First-principles data

Within HLE17, a substitutional niobium impurity at the barium site in Ba2BiO6Ta (R-3, No. 148) (sublattice concentration 1/6) is found to have a total spin magnetic moment of the cell of 1.043 Bohr magnetons and a maximum local spin moment of 0.338 Bohr magnetons.

Within r2SCAN+rVV10, a (1 1 0) slab of Ag4AlAu5 (P4/mmm, No. 123) (8.3 Å thin film) (remark: doubtful) is found to have an electronic density of states near the Fermi level (within about 0.2 eV) of 0.236 states/eV per atom.

AgAu2Cd3Y3 (P-62m, No. 189) was studied in DFT (PBEsol), where its mean atomic volume equals 21.9 Å3/atom.

Within DFT (PBEsol), Co5IrSc6 (Cmmm, No. 65) is found to have a ΔH_f of -0.47 eV atom⁻¹.

ScNiGe (Pnma) was studied in DFT (PBEsol), where its electronic density of states near the Fermi level (within about 0.4 eV) equals 0.512 states/eV per atom.

Within PBEsol+DMFT, neutral antisite gallium on the chromium sublattice in Cr2FeGaN (P4/mmm, No. 123) (30-atom simulation cell) is found to have a max. long-lived d moment (PM state) of 2.265 Bohr magnetons and a largest instantaneous d-electron local moment of 2.913 Bohr magnetons.

Within HSE06 hybrid DFT, a (0001) slab of AgPt2Te3 (P-3m1, No. 164) (5.2 Å thin film) is found to have a calculated minimum direct band gap of 1.398 eV.

Within r2SCAN meta-GGA, a (11-20) slab of La2PdPt3Sn2 (P3m1, No. 156) (11.5 Å thin film) is found to have a mean nearest-neighbor separation of 2.782 Å, an extent of the slab's atomic coordinates along the surface normal of 9.322 Å and a smallest interatomic separation of 2.649 Å.